Simulation summary

GGA-PBEsol gives Cu₂SiSe₃ (space group Cm) (Imm2 site ordering) an optical reflectivity at a wavelength of 589 nm of 33.18 %, a refractive index at 589 nm of 3.455, an optical extinction coefficient at a wavelength of 589 nm of 0.915, a refractive index at 193 nm of 2.230 and an optical extinction coefficient at a wavelength of 193 nm of 2.013.